First-principles data

[r2SCAN+D3(BJ)-ATM] Pt1 Ti8 (space group #139): density of states within about 0.2 eV of the Fermi energy = 1.658 states/eV per atom
[GGA-PBEsol] Al4 Co1 Ge2 Sc2 (space group #139), -1.2% equibiaxial strain in (100): density of states within about 0.2 eV of the Fermi energy = 0.268 states/eV per atom, E_strained − E_unstrained = 3.584 meV per atom, average of the two in-plane principal stresses (tension taken as positive) = -2.989 GPa